{"formula": "thorium(IV) phosphide", "sg": "I-43d", "xc": "r²SCAN + spin-orbit coupling", "energy separation of the spin-split valence bands [meV]": 0.00, "CB spin splitting [meV]": 2}
{"formula": "C4H5N9Zn", "sg": "P2_1/c", "xc": "r²SCAN + spin-orbit coupling", "energy separation of the spin-split valence bands [meV]": 0.00, "valence-band spin-splitting coefficient α [eV Å]": 0.00, "CB spin splitting [meV]": 0.00, "spin-splitting coefficient αCB [eV Å]": 0.00}
{"formula": "Tl2PbOsO6", "sg": "R-3", "xc": "r²SCAN + spin-orbit coupling", "energy separation of the spin-split valence bands [meV]": 0.00, "valence-band spin-splitting coefficient α [eV Å]": 0.00, "spin-orbit split-off energy of the conduction band [eV]": 0.37, "CB spin splitting [meV]": 0.00, "spin-splitting coefficient αCB [eV Å]": 0.00}
{"formula": "Ba4SiAs4", "sg": "P4_2/nmc", "xc": "r²SCAN + spin-orbit coupling", "energy separation of the spin-split valence bands [meV]": 0.00, "valence-band spin-splitting coefficient α [eV Å]": 0.00, "CB spin splitting [meV]": 0.00, "spin-splitting coefficient αCB [eV Å]": 0.00}
{"formula": "Cs2PdI2Br4", "sg": "I4/mmm", "xc": "r²SCAN + spin-orbit coupling", "energy separation of the spin-split valence bands [meV]": 0.00, "valence-band spin-splitting coefficient α [eV Å]": 0.00, "CB spin splitting [meV]": 0.00, "spin-splitting coefficient αCB [eV Å]": 0.00}
{"formula": "CsV3O6(SeO3)2", "sg": "P63", "xc": "r²SCAN + spin-orbit coupling", "energy separation of the spin-split valence bands [meV]": 0.00, "CB spin splitting [meV]": 0.00}
{"formula": "ScGaO3", "sg": "R-3", "xc": "r²SCAN + spin-orbit coupling", "energy separation of the spin-split valence bands [meV]": 0.00, "valence-band spin-splitting coefficient α [eV Å]": 0.00, "CB spin splitting [meV]": 0.00, "spin-splitting coefficient αCB [eV Å]": 0.00}
{"formula": "BaCaAuN", "sg": "Cmcm", "xc": "r²SCAN + spin-orbit coupling", "energy separation of the spin-split valence bands [meV]": 0.00, "valence-band spin-splitting coefficient α [eV Å]": 0.00, "CB spin splitting [meV]": 0.00, "spin-splitting coefficient αCB [eV Å]": 0.00}
{"formula": "C5H5BBrNO2", "sg": "P2_1/c", "xc": "r²SCAN + spin-orbit coupling", "energy separation of the spin-split valence bands [meV]": 0.00, "valence-band spin-splitting coefficient α [eV Å]": 0.00, "CB spin splitting [meV]": 0.00, "spin-splitting coefficient αCB [eV Å]": 0.00}
{"formula": "CsK2LiCl4", "sg": "Cmcm", "xc": "r²SCAN + spin-orbit coupling", "energy separation of the spin-split valence bands [meV]": 0.00, "valence-band spin-splitting coefficient α [eV Å]": 0.00, "CB spin splitting [meV]": 0.00, "spin-splitting coefficient αCB [eV Å]": 0.00}
{"formula": "Y3Ga3Al2O12", "sg": "Ia-3d", "xc": "r²SCAN + spin-orbit coupling", "energy separation of the spin-split valence bands [meV]": 0.00, "valence-band spin-splitting coefficient α [eV Å]": 0.00, "CB spin splitting [meV]": 0.00, "spin-splitting coefficient αCB [eV Å]": 0.00}
{"formula": "Tl2SrCr2O8", "sg": "R-3m", "xc": "r²SCAN + spin-orbit coupling", "energy separation of the spin-split valence bands [meV]": 0.00, "valence-band spin-splitting coefficient α [eV Å]": 0.00, "CB spin splitting [meV]": 0.00, "spin-splitting coefficient αCB [eV Å]": 0.00}
{"formula": "C14H15BrO", "sg": "P2_1", "xc": "r²SCAN + spin-orbit coupling", "energy separation of the spin-split valence bands [meV]": 4, "CB spin splitting [meV]": 0.00}
{"formula": "CaY2Se4", "sg": "Cmcm", "xc": "r²SCAN + spin-orbit coupling", "energy separation of the spin-split valence bands [meV]": 0.00, "valence-band spin-splitting coefficient α [eV Å]": 0.00, "CB spin splitting [meV]": 0.00, "spin-splitting coefficient αCB [eV Å]": 0.00}
{"formula": "Ba2AtBr3", "sg": "P-4m2", "xc": "r²SCAN + spin-orbit coupling", "energy separation of the spin-split valence bands [meV]": 0.00, "CB spin splitting [meV]": 0.00}
{"formula": "C16H28N6O16U2", "sg": "P-1", "xc": "r²SCAN + spin-orbit coupling", "energy separation of the spin-split valence bands [meV]": 0.00, "valence-band spin-splitting coefficient α [eV Å]": 0.00, "CB spin splitting [meV]": 0.00, "spin-splitting coefficient αCB [eV Å]": 0.00}